First-principles data

compound  case  functional  remark  monolayer thickness (top atom of the uncoated surface to top atom of the molecules, excluding H) [Å]
bare rutile SnO2(110)  ordered monolayer of the thiol C6H5F9S (R-SH → RS* + H*, R = 1H,1H,2H,2H-perfluorohexyl, H* on a surface anion), 1.86 molecules per nm², 2 per cell  rev-vdW-DF2  this kind of calculation missed its lab check; sensitive to the slab's thickness  6.0
uncoated AlN(10-10) substrate  ordered monolayer of the thiol C7H8S (R-SH → RS* + H*, R = benzyl, H* on a surface anion), 4.32 molecules per nm², 2 per cell  rev-vdW-DF2  this kind of calculation missed its lab check  7.0